First-principles data

Fr2NaLiS2 (P-4m2, No. 115) by PBEsol (remark: without LO-TO splitting) -> ω_max(Γ) 294 1/cm
V2CoAl (Immm) by PET-OMat-S (machine-learned potential) (remark: without LO-TO splitting) -> ω_max(Γ) 371 1/cm
Na3ClI2 (Imm2, No. 44) by MACE-MPA-0 (machine-learned potential) (remark: doubtful: it relaxed to a cell whose proportions differ from the given one's by over 8%; without LO-TO splitting) -> ω_max(Γ) 186 1/cm
InCuGaF6 (P312) by PET-MAD-S 1.6 (machine-learned potential) (remark: without LO-TO splitting) -> ω_max(Γ) 484 1/cm